DFT results

When In4Se3S (#160) is calculated with MACE-MPA-0+D3(BJ) (machine-learned potential), the lowest Γ-point phonon frequency excluding acoustic modes (imaginary reported as negative) is 17.29 cm⁻¹.

We ran r2SCAN meta-GGA on TiTaCr4 (F-43m) and found that its volume is 13.4 Å^3/atom.

When Cd2MnI6 (P-31m) (on the lattice of Ca2MnI6) is calculated with rVV10 (remark: without LO-TO splitting), the highest optical phonon frequency at Γ is 133 cm⁻¹.

When ZnSb2Te (R3m) is calculated with rVV10, the elastic tensor component C44 is 14.02 GPa and the Poisson's ratio (Hill) is 0.287.